Crystal	Symmetry	Case	Method	Density of states N(E) averaged over approximately E_F ± 0.2 eV [states/eV per atom]	Mean Fermi velocity ⟨v_F⟩ [10⁵ m/s]	E(ε) − E(0) [meV per atom]	σ (uniaxial, tension positive) [GPa]
B2 NiAl	Pm-3m	-2% uniaxial strain along [110]	HSE06	0.299	9.616	3.152	-4.304